Computed values

formula  case  functional  remark  ⁷³Ge principal hyperfine coupling constant of smallest magnitude [MHz]  ⁷³Ge hyperfine principal value A_2 (ordered by magnitude) [MHz]  principal ⁷³Ge HFCC of greatest magnitude [MHz]
alpha-Ge  substitutional chromium atom, at the measured lattice, charge -1, spin 3/2, about C3v symmetry, nucleus: Ge with 4 Ge at 2.43 to 2.46 Å, 3.96 Å from the atom with the most spin, mean of 3 alike  DFT-HSE06  may be spin-contaminated; sensitive to the k-mesh; rough, as it's sensitive to the k-mesh; the isotropic part lacks core polarization  -2.35  -2.82  -2.82